Calculated properties

interfacial diffusion of Si at the Mo(110)/β-Si₃N₄(0001) coincidence interface (coincidence-site match of 15:2 surface cells, θ = 19.5°, Si₃N₄ strain 3.6%, 1.5%) was studied in RPBE (remark: the same calculation in r2SCAN missed its lab check; an idealized interface), where its segregation energy from the energetically most favorable site in bulk molybdenum (negative if exothermic) equals -0.70 eV.
Within RPBE//r²SCAN+rVV10, the removal of one surface atom as SiCl(g) on H-terminated 4H-SiC(0001) (one H per top Si) with 3.1 H per nm² replaced by Cl (simulation cell with a 0.98 nm² cross-section parallel to the surface) (remark: not checked against measurements; an upper bound; on the hexagonally stacked one of this polytype's two terraces) is found to have an energy cost of removal at the easiest site found, with any ligands abstracted from the surface of 8.16 eV.
An In atom (with a share of the trapped electrons; neighbours O at 2.09, 2.12 and 2.22 Å; nearest metal Ga at 2.74 Å; 1.74 Å from the defect) at an O vacancy with one H 3.6 Å away (charge -1; as H on metal; the missing O was bonded to 3 In; the metals nearest to the vacant site are Ga at 1.7 Å, In at 1.7 Å, In at 2.3 Å, In at 3.1 Å and In at 3.1 Å) in amorphous In-Ga-Zn oxide (In:Ga:Zn = 3:1:1) was studied in HSE06 ΔSCF on r²SCAN geometries (remark: not checked against measurements; a learned potential made the glass; it may ionize in a larger cell; metals trap two of the electrons, and in HSE06 such forms are almost never as stable as charge +1; without the cell's charged background, about 0.2 eV higher per unit of positive charge), where its In 3d core-level shift (CLS) from the mean In binding energy in the pristine film equals -0.38 eV.
A Pd atom occupying a Ti lattice site in rutile TiO₂ (P4₂/mnm) (charge -2, spin 1, about D2h symmetry, nucleus: O with 2 Ti at 1.86 Å and 1 Pd at 2.16 Å, 2.16 Å from the atom with the most spin, mean of 4 alike) was studied in r²SCAN on HSE06 geometries (remark: in a test radical the isotropic part was over 25% off the all-electron value), where its isotropic part of the ¹⁷O hyperfine tensor equals -29.8 MHz and its anisotropic part b of the ¹⁷O hyperfine interaction (A∥ = a_iso + 2b) equals -7.01 MHz.
Within HSE06-D3(BJ)//r²SCAN+rVV10, the reaction Br* + H* → HBr(g) (recombinative desorption) at the two atoms of one dimer (Ge-Br and Sn-H) on Ge(001)-(2×1):H surface, apart from the reacting sites (cell cross-section 2.56 nm² parallel to the surface) (remark: r2SCAN+rVV10 missed its lab check on barriers; no saddle was found) is found to have an activation energy of 1.94 eV.
Within DFT-r2SCAN, an O atom (bonded to 3 In; 3.64 Å from the defect) at interstitial H (charge +1; as a hydroxyl; nearest metals Zn at 2.4 Å, In at 2.6 Å, In at 2.8 Å, In at 2.8 Å and In at 3.4 Å) in amorphous InZnO_x (In/Zn = 2/1) (remark: not checked against measurements; a learned potential made the glass; includes a lasting rearrangement of the glass; without the cell's charged background, about 0.2 eV higher per unit of positive charge; with the core hole its sign may differ) is found to have an initial-state oxygen 1s core-electron binding energy minus its mean value in the film without defects of 0.07 eV and a ΔEB(O 1s, initial state) with respect to the same site in the defect-free cell of 0.17 eV.
Within RPBE on r²SCAN geometries, vacancy-mediated migration of Sc in Nb₂N (P-31m) (Nb-substitutional, in a pair with V_Nb, rich limits at Δμi = 0 or zero vacancy formation energy, whichever is reached first, without other compounds) (remark: the same calculation in r2SCAN missed its lab check; diffusion in real samples may be far faster) is found to have a Q with thermal equilibrium vacancies (Nb-rich limit) of 5.70 eV and a Q with thermal equilibrium vacancies (N-rich limit) of 4.48 eV.
Within r²SCAN ΔSCF on r²SCAN+rVV10 geometries, an O atom (bonded to H and O) of intact adsorbed H2O2 on surface-fluorinated (-111)-oriented monoclinic HfO₂ (fluorine areal density 18.3 nm⁻²) (at a coverage of 0.76/nm²) (remark: its lab check passed, but had no case like this; the surface is metastable, as it has a lower form; a bond of the surface opens; less sure, as electrons probably drifted into a level that the hole pulls down) is found to have an O 1s core ionization energy (relative to the vacuum level of the surface with no adsorbate, calibrated using one experimental peak) of 541.45 eV, an O 1s chemical shift referenced to the substrate's own O 1s line of 3.61 eV and an O 1s final-state shift vs. the substrate line of 1.74 eV.
A Ga atom (bonded to 5 O; 3.35 Å from the defect) at an O vacancy (charge +2; the missing O was bonded to 3 In; nearest metals In at 2.3 Å, In at 2.6 Å, Ga at 2.9 Å, In at 3.3 Å and Ga at 3.4 Å) in amorphous InGaO_x (In/Ga = 2/1) was studied in HSE06 on r²SCAN geometries (remark: such values missed their lab check; a learned potential made the glass; the sign means little, as η is near 1), where its ⁷¹Ga quadrupolar coupling constant C_Q equals -12.6 MHz.
Within transition-state theory with Eckart tunneling on CCSD(T)//ωB97X-D3(BJ), the protolytic elimination of HF from Mo(OH)₃F₃ + H₂O to form Mo(OH)₄F₂ in the gas phase (remark: the same calculation in ωB97M-V missed its lab check on rates; its basis overbinds saddles with such heavy atoms, so the barrier is probably too low) is found to have a log10 k_HPL at 100 °C (k in cm³/molecule/s) of -19.7, a log10 k_HPL at 200 °C (k in cm³/molecule/s) of -18.5, a log10 k_HPL at 300 °C (k in cm³/molecule/s) of -17.7 and a log10 k_HPL at 400 °C (k in cm³/molecule/s) of -17.2.
The band of the bend of SiH bonded to three Si (2 modes per cell) at the reacting site after the step N-H* + Hf(NEtMe)4 → N-Hf(NEtMe)3* + HNEtMe on dimerized Si(100)-(2×1) slab with one Si–NH₂ and one Si–H bond per dimer (all Si–NH₂ on the same side of the row) (cell covering 1.2 square nanometres) was studied in DFT-PBEsol (remark: not checked against measurements; the product may have lower forms; rough, from few k-points), where its infrared intensity per cell, sum of the two in-plane polarizations equals 560 km/mol.
A complex of a Hf atom occupying a Si lattice site and an interstitial Na atom in alpha-quartz SiO₂ (P3₂21) (ground-state configuration in each charge state) was studied in DD-r²SCAN (remark: not checked against measurements), where its lowest eigenvalue of the elastic dipole tensor in charge state +1, with the Fermi level at the VBM (positive for lattice expansion) equals 1.8 eV, its second-largest principal value of the elastic dipole tensor Pij at q = +1 with the Fermi level at the valence band edge (positive sign for expansion) equals 7.0 eV and its maximum eigenvalue of the elastic dipole tensor Pij for q = +1 and EF = E_VBM (positive = expansive) equals 15.8 eV.
Within LAK on r²SCAN geometries, InGaZnO4 (R3m) with Mn on 11.1% of the Ga sites (1.4×10²¹ cm⁻³) (crystal with Ga and Zn in separate layers, periodic array of neutral dopants, at the undoped r2SCAN lattice, no spin-orbit coupling) (remark: not checked against measurements; one dopant per cell can't show mixed charge states) is found to have a free carriers per dopant in the host bands of 0.00.
Cr interstitial migration in TiSi (Pnma) (lattice constants b < c < a) was studied in DFT-r2SCAN, where its QTAIM (Bader) net atomic charge of Cr at the saddle point equals -0.22 e, its magnetic moment of Cr at the transition state equals 0.54 μ_B, its saddle-point relaxation volume equals 17.4 Å^3, its minimum Cr-Ti distance at the transition state equals 1.84 Å and its minimum Cr-Si distance at the transition state equals 2.18 Å.
Within HSE06-D3(BJ)//r²SCAN+rVV10, a neutral Se atom on Ge's site in H-covered Ge(111) (1.25 nm² cell) (remark: r2SCAN+rVV10 missed its lab check; includes a rearrangement of the surface) is found to have an E_seg(8→2) (negative = favourable) of -0.74 eV and a segregation energy from the eighth atomic layer to the third atomic layer (negative if favourable) of 0.07 eV.
Within r²SCAN+rVV10, a neutral Pb atom on Si's site in clean Si(001)-2×1, strained by +1.5% in its plane (2.44 nm² cell) is found to have an average Pb bond length to host neighbours, layer 9 of 2.59 Å.
Within HSE06 ΔSCF on r²SCAN geometries, a Ga atom (with a share of the trapped electrons; neighbours O at 1.86, 1.88 and 2.03 Å; nearest metal Ga at 2.55 Å; 1.73 Å from the defect) at an O vacancy holding one H (charge -1; as H on metal; the missing O was bonded to 3 Ga; nearest metals Ga at 1.6 Å, Ga at 1.7 Å, Ga at 2.2 Å, Zn at 3.3 Å and Ga at 3.5 Å) in amorphous GaZnO_x (Ga/Zn = 2/1) (remark: not checked against measurements; a learned potential made the glass; metals trap two of the electrons; without the cell's charged background, about 0.2 eV higher per unit of positive charge) is found to have a Ga 2p core-level shift (CLS) from the mean Ga binding energy in the pristine film of -0.49 eV.
A suspended (001)-oriented film, 2.95 nm in thickness, of NbAs (I4₁md) (asymmetric slab of 20 atomic layers, ordered F adlayer (8.3 atoms/nm²) on the Nb-terminated top surface) was studied in DFT-r2SCAN (remark: this method missed its lab check on elements' work functions), where its work function Φ averaged over both faces equals 5.50 eV.
An O atom (neighbours Ga at 1.84 Å (which has 4 O), Ga at 1.86 Å (4 O), Ga at 2.00 Å (4 O); 3.69 Å from the defect) at interstitial H (charge -1; as H on metal; nearest metals Ga at 1.7 Å, Zn at 1.8 Å, Ga at 2.7 Å, Ga at 3.1 Å and In at 3.2 Å) in amorphous indium gallium zinc oxide with an atomic ratio of In:Ga:Zn = 2:3:1 was studied in HSE06 on r²SCAN geometries (remark: such values missed their lab check; a learned potential made the glass; usually not the lowest form at this charge), where its ¹⁷O NMR quadrupolar coupling parameter C_Q equals 4.97 MHz and its EFG asymmetry parameter η equals 0.68.
Within r²SCAN on HSE06 geometries, a complex of substitutional Al and substitutional N in diamond-cubic Ge (Fd-3m) (at the measured lattice, charge -1, spin 1/2, about Cs symmetry, nucleus: N with 1 Al at 1.90 Å and 2 Ge at 1.94 to 1.95 Å, part of the defect, 2.87 Å from the atom with the most spin) (remark: this charge is never the stable one) is found to have a spin density integrated over the atom's Voronoi cell of 0.139 electrons.
Within PW6B95-D3(BJ)//ωB97X-D3(BJ), the gas-phase abstraction Rh(EtCp)(chd) + OH → Rh(cyclo[CH2CHCHCHCHCH])(EtCp) + H2O (chd: 1,3-cyclohexadiene) (remark: the same calculation in ωB97M-V missed its lab check on transition metals' reaction enthalpies) is found to have a molar reaction enthalpy ΔrH at T = 298 K of -154.6 kJ/mol.
Within DFT-r2SCAN, a Ga atom (bonded to 5 O at 1.86 to 2.12 Å) in amorphous In-Ga-Zn oxide (In:Ga:Zn = 1:4:1) (defect-free, quenched sample 7) (remark: such values missed their lab check; a learned potential made the glass; the sign means little, as η is near 1) is found to have a ⁷¹Ga quadrupolar coupling constant C_Q of -18.1 MHz and an EFG asymmetry parameter η of 0.98.
Within DFT-r2SCAN, an In atom (with a share of the trapped electrons; neighbours O at 2.13, 2.19, 2.20, 2.27 and 2.37 Å; nearest metal In at 2.87 Å; 1.84 Å from the defect) at an O vacancy with one H 2.6 Å away (charge -1; as H on metal; the missing O was bonded to 3 In; the metals nearest to the vacant site are In at 1.7 Å, In at 1.8 Å, In at 2.3 Å, In at 3.1 Å and Ga at 3.4 Å) in amorphous indium gallium zinc oxide with an atomic ratio of In:Ga:Zn = 2:1:1 (remark: a learned potential made the glass; it may ionize in a larger cell; metals trap two of the electrons, and in HSE06 such forms are almost never as stable as charge +1) is found to have a change in atomic-sphere s occupancy Δns (same atom, with the defect minus without) of 0.06.
Within RPBE, the •Ge≡Ge3 defect near the GeO₂/Ge(001) interface (1.5 Å into the Ge from interface 2, total charge 0, reaction: Ge• + HF → Ge-F + H) (remark: one path at one site in one model; the released atom ends up bonded, not free; not checked against measurements) is found to have a ΔE‡ (forward) of 1.41 eV, an energy of the transition state relative to the final state of 0.32 eV and a reaction energy, ΔE of 1.10 eV.
the gas-phase dissociative ionization e⁻ + Sc(NH2)(NEtMe)2 → Sc(NEtMe)2⁺ (rearranged) + NH2 + 2 e⁻ was studied in r²SCAN-D4//ωB97X-D3(BJ) (remark: not checked against measurements), where its thermochemical reaction threshold ΔE(0 K) equals 8.92 eV.
Within DD-RSH-CAM, a Br atom occupying a Sb lattice site in zinc-blende GaSb (F-43m) (remark: an unsure finite-size correction; spin-orbit coupling matters here, and is left out) is found to have a double donor level (+2/+1) above Ev of 0.52 eV and a double donor level (+2/+1) below Ec of 0.50 eV.
Within r²SCAN+rVV10, a Br atom (bonded to Si) of intact adsorbed SiBr4 on pristine Ir(111) (at a coverage of 0.98/nm²) (remark: at best metastable, as a reacted form is lower) is found to have an interatomic distance between bonded Br and Si atoms of 2.29 Å and a z coordinate relative to the highest non-hydrogen atom of the slab without adsorbate of 4.7 Å.
Within DFT-r2SCAN, an ordered substitutional alloy with Mg occupying 1/16 of the Cu sites in Cu (Fm-3m) (neutral Cu₁₅Mg cell with Im-3m symmetry, [110] tension, lateral contraction and shears free to relax) is found to have a volume change at 1% tensile strain of 0.3 %, a volume change at 2.5% tensile strain of 0.7 %, a volume change at 5% tensile strain of 1.2 %, a volume change at 6.2% tensile strain of 1.4 %, a volume change at 7% tensile strain of 1.4 % and a volume change at 7.5% tensile strain of 1.4 %.
Within r²SCAN+rVV10, the etch step *OH + *OH → *O + H2O(g) (H2O forming from OH and a neighbouring OH; once the site has reacted with 2 HCl) on (110)-oriented IrO₂ with a clean surface (simulation cell with a 1.20 nm² cross-section parallel to the surface) (remark: the initial surface may have a lower form) is found to have a ZPE correction to Ea of -0.19 eV.
Within DD-PBE0 on HSE06 geometries, a complex of a Ga atom occupying an Al lattice site and a missing Al atom in wurtzite AlN (P6₃mc) (charge -2, spin 1/2, about Cs symmetry, nucleus: N with 3 Al at 1.79 to 1.80 Å, 3.49 Å from the atom with the most spin) is found to have a ¹⁴N quadrupole coupling constant e²qQ/h of -0.43 MHz and a spin density integrated over the atom's Voronoi cell of 0.020 electrons.
Within DFT-PBEsol, a single In adatom at an A step (with a square microfacet) of Pt(111) is found to have an E(step foot) − E(terrace) of -0.825 eV.
the gas-phase ligand exchange HfH2Cl2 + SiH4 → HfH3Cl + SiH3Cl was studied in transition-state theory with Eckart tunneling on ωB97M-V//ωB97X-D3(BJ) (remark: not checked against measurements), where its log10 of the per-collision reaction probability at 100 °C in the high-pressure limit equals -19.8, its log10 of the per-collision reaction probability at 200 °C in the high-pressure limit equals -16.6, its log10 of the per-collision reaction probability at 300 °C in the high-pressure limit equals -14.5 and its log10 of the per-collision reaction probability at 400 °C in the high-pressure limit equals -13.0.